DFT results

r²SCAN predicts that Cu2GaBSe4 in I-4 (at 300 K) has a lattice heat conductivity of 5.4 W/(m K), a lattice thermal conductivity κl in the absence of isotopic disorder of 5.5 W/(m K), a lattice thermal conductivity at a crystallite size of 100 nm of 2.6 W/(m K), a thermal diffusivity due to phonons of 2.8 mm²/s, a CV of 1.94 MJ/(m³ K) and a heat-capacity-weighted relative anharmonic linewidth (% of phonon frequency) of 1.9.
r²SCAN gives Sr2YbSbO6 in P21/c (at 300 K) a lattice thermal conductivity along the a axis of 3.6 W/(m K), a LTC along the b-axis of 3.4 W/(m K) and a lattice thermal conductivity along the c axis of 3.5 W/(m K).
r²SCAN+rVV10 predicts that K3BP2 in C2/c (at 300 K) has a lattice heat conductivity of 1.1 W/(m K), a lattice thermal conductivity κl in the absence of isotopic disorder of 1.1 W/(m K), a lattice thermal conductivity at a crystallite size of 100 nm of 0.95 W/(m K), a thermal diffusivity due to phonons of 0.85 mm²/s, a CV of 1.29 MJ/(m³ K) and a heat-capacity-weighted relative anharmonic linewidth (% of phonon frequency) of 4.7.
r²SCAN predicts that SrLaMgRuO6 in Pc (calculated at 300 K) has a lattice thermal conductivity along the a axis of 3.7 W/(m K), a LTC along the b-axis of 3.2 W/(m K) and a lattice thermal conductivity along the c axis of 3.8 W/(m K).